Crystal	System	Method	Remark	Log10 of the equilibrium fractional coverage by the intact molecule, ignoring reactions (250 °C)
dried amorphous SiO2, with strained, exposed Si and 1.4 free OH per nm²	H2 adsorbed on a full inhibitor layer of aniline (bound by aniline → C6H6N* + H*; 1.4 per nm²), 1.45 nm² cell, gas at 10 Pa	transition-state theory on HSE06-D3(BJ)//r2SCAN+rVV10	r2SCAN+rVV10 missed its lab check on layers' densities and losses; one patch of a glass that a learned potential made; the slab has a lower form	-7.9
bare Cu(111) slab	dimethylbis(methylcyclopentadienyl)hafnium adsorbed on a full inhibitor layer of aniline (bound by aniline → C6H6N* + ½ H2; 5.4 per nm²), less one molecule per cell,, surface cell area 1.48 nm², p = 10 Pa	transition-state theory on rev-vdW-DF2//r2SCAN+rVV10	not checked against measurements; with estimated vibrations	-9.5
clean (100)-oriented TiN surface	W(CO)6 adsorbed on a full inhibitor layer of aniline (bound by aniline → C6H6N* + ½ H2; 4.5 per nm²), surface cell area 1.78 nm², p = 10 Pa	transition-state theory on rev-vdW-DF2//r2SCAN+rVV10	not checked against measurements; its electronic state is in doubt; with estimated vibrations	-11.2
hydroxylated monoclinic HfO2(-111), with 2.3 terminal OH and 2.3 bridging OH per nm²	tetrakis(dimethylamido)hafnium adsorbed on a full inhibitor layer of (dimethylamino)trimethylsilane (bound by SiMe3(NMe2) + H* → SiC3H9* + C2H7N; 3.1 per nm²), less one molecule per cell,, 1.31 nm² cell, gas at 10 Pa	transition-state theory on HSE06-D3(BJ)//r2SCAN+rVV10	not checked against measurements; the reference layer relaxed to a lower form; with estimated vibrations	-8.0
bare Ru(0001) slab	Co(CO)3(NO) adsorbed on a full inhibitor layer of (dimethylamino)trimethylsilane (bound by SiMe3(NMe2) → SiC5H14N* + ½ H2; 1.9 per nm²), less one molecule per cell,, surface cell area 1.57 nm², p = 10 Pa	transition-state theory on rev-vdW-DF2//r2SCAN+rVV10	not checked against measurements; with estimated vibrations	0.0
bare W(110)	trichloro(cyclopentadienyl)hafnium adsorbed on a full inhibitor layer of butanethiol (bound by BuSH → C4H9S* + ½ H2; 6.1 per nm²), less one molecule per cell,, 1.48 nm² cell, gas at 10 Pa	transition-state theory on optB88-vdW//r2SCAN+rVV10	not checked against measurements; the reference layer relaxed to a lower form; with estimated vibrations	-8.4
amorphous Si3N4 with 4.3 NH2 and 4.3 NH per nm², carrying the product of N-H* + MoCp2H2 → N-MoH2(C5H5)* + CpH	H2 adsorbed, surface cell area 1.16 nm², p = 10 Pa	transition-state theory on rev-vdW-DF2//r2SCAN+rVV10	not checked against measurements; includes a rearrangement of the surface; one patch of a glass that a learned potential made; the slab has a lower form	-9.8
bare Mo(110) slab	tris(tert-butoxy)(hydroxy)silane adsorbed on a full inhibitor layer of (dimethylamino)trimethylsilane (bound by SiMe3(NMe2) → SiC5H14N* + ½ H2; 2.0 per nm²), surface cell area 1.54 nm², p = 10 Pa	transition-state theory on rev-vdW-DF2//r2SCAN+rVV10	not checked against measurements; with estimated vibrations	-10.3